At the r²SCAN with the coupling to phonons level, CaDy<sub>4</sub>Zn<sub>5</sub> intermetallic in P4/mmm shows a γ (r2SCAN, with SOC correction if any) of 31.82 mJ/(mol K²). According to AMSET without the carriers' screening of phonons (r²SCAN's bands fitted to HSE06's, with spin-orbit coupling), O<sub>4</sub>SiZn<sub>2</sub>-III has a Fröhlich scattering fraction for electrons in the impurity-free crystal at 900 K of 98 %, a ratio of the maximum n-type power factor along the best axis to the worst-axis power factor at the same carrier concentration (AMSET, 900 K) of 1.1, an AMSET-calculated best-axis power factor (PF) at 900 K, maximized over electron concentration of 2.4 μW/(cm K²), an AMSET n-type conductivity at 900 K for n = 10¹⁹ cm⁻³ of 13 S/cm and a μ<sub>e</sub> (n = 10¹⁹ cm⁻³, 900 K, AMSET) of 8 cm² V⁻¹ s⁻¹.